ordered GaTe0.5Se0.5 (P3m1, No. 156); DFT (LDA); effective mass of electrons 0.11 m_0
Ba2V2O7 (C2/m); DFT-r2SCAN (remark: doubtful); effective mass of electrons 2.61 m_0
Na3Cu3P2Se8 (P1); DFT-PBEsol; effective mass of electrons 0.18 m_0
Li2HfCl6 (R-3); r2SCAN+D3(BJ)-ATM (remark: doubtful); effective mass of electrons 2.94 m_0
Cs3Ag3As2 (R-3m, No. 166); mTASK; effective mass of electrons 0.43 m_0
Na2Li2TaNb3Te8 (Cm, No. 8); DFT-PBEsol (remark: doubtful); effective mass of electrons 0.46 m_0
KNa2YCl6 (R3, No. 146); vdW-DF-C09 (remark: doubtful); effective mass of electrons 5.42 m_0
Cs4TeHI (I4mm); DFT-PBEsol; effective mass of electrons 0.37 m_0
GeC (P42/mnm, No. 136); DFT-PBEsol (remark: doubtful); effective mass of electrons 0.37 m_0
Li2TlAsSe2S2 (Fmm2, No. 42); DFT-PBEsol (remark: doubtful); effective mass of electrons 0.67 m_0
KCaBrI2 (P21/m, No. 11); DFT-r2SCAN; effective mass of electrons 0.79 m_0
Ca2Pb3As3O12Br (P63/m, No. 176); DFT (LDA); effective mass of electrons 0.98 m_0
ordered ZrS0.5Se1.5 (Pmn21, No. 31); r2SCAN+D3(BJ); effective mass of electrons 0.64 m_0
Li4CuNCl2 (Immm); DFT (LDA); effective mass of electrons 0.44 m_0
NaLi3H12Si8O24 (P1); DFT-PBEsol (remark: doubtful: the cell isn't fully relaxed); effective mass of electrons 0.51 m_0
Cu6V2S4Te3Se (Cm); DFT-PBEsol (remark: doubtful); effective mass of electrons 1.33 m_0